DFT results

[PBEsol] diffusion of the pair of substitutional Mo and a vacancy on Ni sites along the Σ5 (310)[001] symmetric tilt grain boundary in CsCl-type NiAl (remark: not checked against measurements): defect formation energy at the boundary minus that of the same defect in bulk NiAl = -1.06 eV